Calculated properties

A sheet of Zr2S3Se was studied in r2SCAN, where its lattice constant a equals 3.611 Å, its lattice constant b equals 6.248 Å, its mean distance to the nearest neighbour equals 2.565 Å, its height between the outermost atoms equals 3.237 Å, its shortest distance from Se to its first shell of neighbours equals 2.670 Å and its longest distance from Se to its first shell of neighbours equals 2.750 Å.
tetragonal Al5As2Sb3 in I-4m2, No. 119 (+0.5% biaxial strain in the (001) plane) was studied in PBE+D3(BJ), where its lowest optical phonon at the zone centre (negative if imaginary) equals 54.64 cm⁻¹.
orthorhombic Ca4Ni6O13 in Fmm2, No. 42 was studied in r2SCAN, where its largest spin moment on one atom equals 1.860 μB.
Within PBE, Er2Fe3Ge5 in Ibam is found to have an energy of formation of -0.47 eV per atom.
PbCdSeTe in R3m (at 3 GPa) was studied in r2SCAN, where its change in volume equals -4.870 %.
tetragonal FeCo6Pt7 in P4/mmm, No. 123 (at 10 GPa) was studied in PBE, where its lattice constant a equals 2.667 Å, its lattice constant c equals 25.70 Å, its density equals 16.13 g/cm³, its mean distance to the nearest neighbour equals 2.629 Å, its shortest distance from Pt to its first shell of neighbours equals 2.625 Å and its longest distance from Pt to its first shell of neighbours equals 2.667 Å.
Within SevenNet-0 (machine-learned potential), rhombohedral BaHfO2F2 in R3m, No. 160 is found to have a lowest optical phonon at the zone centre (negative if imaginary) of 60.65 cm⁻¹.
Within r2SCAN, orthorhombic Zn7S6Se in Imm2, No. 44 (-1.5% biaxial strain in the (001) plane) is found to have a hole mass (harmonic mean over directions) of 0.448 m_e, an energy relative to the unstrained cell of 2.802 meV/atom and a mean in-plane stress, positive in tension of -1.419 GPa.
CrAl2B2 in Imm2 was studied in LDA (remark: doubtful: it includes the strain energy of another functional's geometry), where its energy of formation equals 0.09 eV per atom.
Within PBE, rhombohedral In2Al5P7 in R3m, No. 160 (remark: doubtful: it includes the strain energy of another functional's geometry) is found to have an energy of formation of -0.49 eV per atom.
Within PBEsol, tetragonal CuNiSn in I4/mmm, No. 139 (remark: without LO-TO splitting) is found to have a top optical phonon of 258 cm⁻¹.
Within LDA, hexagonal Ag2O in P-3m1 (+4.5% biaxial strain in the (0001) plane, other dimensions held) is found to have a lowest optical phonon at the zone centre (negative if imaginary) of 116.4 cm⁻¹.
Within PBE+D3(BJ), tetragonal ZnSn5O6 in P4mm, No. 99 is found to have a density of 6.041 g/cm³, a mean distance to the nearest neighbour of 2.185 Å, a lattice constant a of 3.863 Å, a lattice constant c of 13.91 Å and a mean distance from the Zn site to its 4 nearest neighbours of 2.004 Å.
Within MACE-MPA-0 (machine-learned potential), TlSbS3 in Pnma (remark: without LO-TO splitting) is found to have a top optical phonon of 276 cm⁻¹.
Within r2SCAN, Cu3NbSe2S2 in Cmm2 (+1% biaxial strain in the (001) plane) is found to have a calculated smallest direct gap of 2.048 eV.
orthorhombic cadmium dichloride in Pnnm, No. 58 was studied in PET-MAD-S 1.6 (machine-learned potential), where its energy of formation equals -1.35 eV per atom. In experiments on CdCl2 (R-3m), the formation enthalpy is -1.344 eV/atom (298 K).
Within PW91, zinc-blende ZnS in F-43m, No. 216 (-1% uniaxial strain along [111]) is found to have an energy relative to the unstrained cell of 0.601 meV/atom and a uniaxial stress, positive in tension of -1.002 GPa.
monoclinic Ge3Si5 in Pm, No. 6 was studied in PBE, where its shortest distance from Ge to its first shell of neighbours equals 2.399 Å and its longest distance from Ge to its first shell of neighbours equals 2.488 Å.
TiCrCN in R3m was studied in PBE (remark: not the ground state), where its density equals 5.602 g/cm³, its mean distance to the nearest neighbour equals 2.070 Å, its lattice constant a equals 3.003 Å, its lattice constant c equals 14.33 Å and its mean distance from the Cr site to its 6 nearest neighbours equals 2.087 Å.
rhombohedral Cs4BaBr6 in R-3c, No. 167 (+3.6% uniaxial strain along [11-20], other dimensions held) was studied in PBE, where its mean distance to the nearest neighbour equals 3.410 Å, its shortest distance from Cs to its first shell of neighbours equals 3.653 Å and its longest distance from Cs to its first shell of neighbours equals 4.242 Å.
Within PBE+D3(BJ), TiPtS2Se2 in P2/m is found to have a mean distance from the Ti site to its 6 nearest neighbours of 2.476 Å.
orthorhombic SiSn in Imm2, No. 44 (+1.2% biaxial strain in the (001) plane) was studied in PBEsol, where its energy relative to the unstrained cell equals 2.259 meV/atom and its mean in-plane stress, positive in tension equals 1.163 GPa.
PtAu in P-6m2 (+2.25% biaxial strain in the (0001) plane) was studied in PBE, where its mean Fermi velocity equals 6.206 10⁵ m/s and its mean in-plane stress, positive in tension equals 5.870 GPa.
monoclinic Ag2CuAl in Cm, No. 8 (Cm order with 50% unlike pairs) was studied in r2SCAN, where its volume equals 15.2 Å³ per atom.